DFT results

formula  case  method  remark  result
clean Ge(100)-p(2×2) with buckled dimers  reaction Hf(NEtMe)4 → Hf(NEtMe)3* + NEtMe* (dissociative adsorption), 1.28 nm² simulation cell  r2SCAN+rVV10  -  change in the pre-reaction adsorption energy on including ZPE 0.03 eV; zero-point energy correction to the reaction energy from the separated reactants to the product 0.04 eV
hydroxylated monoclinic HfO2(-111) with 2.3 terminal OH, 2.3 bridging OH and 2.3 H2O per nm²  etch step HF(g) → F (on 1 Hf) + H (on 1 O) (HF splitting its H-F bond, starting over Hf and O), in-plane supercell area: 1.31 nm2  r2SCAN+rVV10  -  ZPE contribution to the adsorption energy of the unreacted adsorbed state 0.04 eV; zero-point energy correction to the reaction energy, from separated reactants to product 0.09 eV
amorphous Si3N4 with 4.3 F and 4.3 NH per nm²  etch step F2(g) → F (on a further H) + F (on a further N), with the surface's N-H parted, which frees HF (the first reaction of F2 near the Si-N back bond of (*N)SiF3; once the site has reacted with 2 HF), at a site with one Si that starts bonded to F at 1.57, F at 1.58, F at 1.58 and N at 1.67 Å, 1.16 nm² cell  r2SCAN+rVV10  one patch of a glass that a learned potential made; one site of one small amorphous model; the surface is metastable, as it has a lower form  ZPE(adsorbed reactant state) − ZPE(separated reactants) 0.02 eV
GaN(10-10) with coadsorbed NH2 (one on each surface Ga) and H (one on each surface N)  etch step *Ga + *NH2 + HF(g) → *Ga-F + NH3(g) (HF turning NH2 into NH3), lateral cell size: 0.99 nm²  r2SCAN+rVV10  -  ZPE(adsorbed reactant state) − ZPE(separated reactants) 0.05 eV; zero-point energy correction to the reaction energy from separated reactants to separated products 0.03 eV
hydroxylated monoclinic ZrO2(-111), with 4.5 bridging OH per nm²  etch step HF(g) → F (on 1 Zr) + H (on 1 O) (HF splitting its H-F bond, starting over Zr and O), lateral cell size: 1.33 nm²  r2SCAN+rVV10  -  ZPE(adsorbed reactant state) − ZPE(separated reactants) 0.07 eV; ZPE correction to the reaction energy (separated reactants → product) 0.12 eV
YF3(010)  ligand transfer F* + Al(CH3)3 → CH3* + AlF(CH3)2, which hands CH3 to a top Y atom (originally bonded to 8 F), 1.66 nm² cell  r2SCAN+rVV10  -  ZPE contribution to the adsorption energy of the unreacted adsorbed state 0.06 eV; zero-point energy correction to the reaction energy, from separated reactants to separated products 0.00 eV
α-cristobalite SiO2(101) with 4.9 single Si-OH groups per nm²  reaction O-H* + Ir(EtCp)(cod) → O-Ir(cod)* + EtCpH (first ligand exchange; cod = 1,5-cyclooctadiene), 1.63 nm² simulation cell  r2SCAN+rVV10  -  change in the pre-reaction adsorption energy on including ZPE 0.01 eV; zero-point energy correction to the reaction energy from the separated reactants to the separated products -0.03 eV
TiN(100) clean surface  reaction MoF6 → MoF5* + F* (dissociative adsorption), 1.16 nm² simulation cell  r2SCAN+rVV10  its electronic state is in doubt  change in the pre-reaction adsorption energy on including ZPE 0.00 eV
TiO2 (rutile, P4₂/mnm, clean (110) surface)  etch step ClF3(g) → ClF2 (on 1 O) + F (on 1 Ti) (ClF3 breaking its Cl-F bond), in-plane supercell area: 1.15 nm2  r2SCAN+rVV10  sensitive to the slab's thickness  ZPE contribution to the adsorption energy of the unreacted adsorbed state 0.02 eV; zero-point energy correction to the reaction energy, from separated reactants to product 0.02 eV
4H-SiC(0001) with bilayer-height steps and H termination away from the reaction site  reaction N2(g) → N2* (addition to dangling bonds; one N atom bonds to each site) at two neighbouring atoms of a step's edge (bare C and bare C), 2.62 nm² simulation cell  r2SCAN+rVV10  -  change in the pre-reaction adsorption energy on including ZPE 0.01 eV; zero-point energy correction to the reaction energy from the separated reactants to the product 0.10 eV
InN(10-10) clean surface  reaction H2O(g) → OH* + H* (dissociative adsorption; OH goes to the In atom and H to the N atom) at two bonded surface atoms (bare In and bare N), 1.61 nm² simulation cell  r2SCAN+rVV10  -  change in the pre-reaction adsorption energy on including ZPE 0.07 eV; zero-point energy correction to the reaction energy from the separated reactants to the product 0.09 eV
clean AlN(10-10)  reaction In(CH3)3(g) → In(CH3)2* + CH3* (dissociative adsorption; In(CH3)2 goes to the N atom and CH3 to the Al atom) at two top atoms that surface each other across a trough (bare Al and bare N), 1.23 nm² cell  r2SCAN+rVV10  -  change in the pre-reaction adsorption energy on including ZPE 0.00 eV; zero-point energy correction to the reaction energy from the separated reactants to the product -0.01 eV